Computed values

hcp caesium
functional: r2SCAN + Boltzmann transport with electron-phonon scattering
phonon-limited resistivity at 295 K (along a): 7.24 μΩ cm
phonon-limited resistivity at 295 K (along c): 7.13 μΩ cm
phonon-limited resistivity at 295 K (from the conductivity's mean over directions): 7.21 μΩ cm
electron mean free path at 295 K, as ρλ over the phonon-limited resistivity: 44.2 nm

Ti$_2$AlN MAX phase
functional: RPBE + Boltzmann transport
remark: the same calculation in r2SCAN missed its lab check
phonon-limited resistivity at 295 K (along a): 18.2 μΩ cm
phonon-limited resistivity at 295 K (along c): 25.3 μΩ cm
phonon-limited resistivity at 295 K (averaged over directions): 20.1 μΩ cm

B19 MoRh, lattice parameters b < a < c
functional: PBEsol + Boltzmann transport with electron-phonon scattering
remark: the same calculation in r2SCAN missed its lab check; the lattice has imaginary phonons at 295 K in one or more functionals
phonon-limited resistivity at 295 K (along a): 11.4 μΩ cm
phonon-limited resistivity at 295 K (along b): 9.56 μΩ cm
phonon-limited resistivity at 295 K (along c): 11.2 μΩ cm
phonon-limited resistivity at 295 K (from the conductivity's mean over directions): 10.6 μΩ cm
electron mean free path at 295 K, as ρλ over the phonon-limited resistivity: 5.99 nm

Cu2Sb [P4/nmm]
functional: PBEsol + Boltzmann transport
remark: the same calculation in r2SCAN missed its lab check
phonon-limited resistivity at 295 K (along a): 8.44 μΩ cm
phonon-limited resistivity at 295 K (along c): 10.1 μΩ cm
phonon-limited resistivity at 295 K (averaged over directions): 8.93 μΩ cm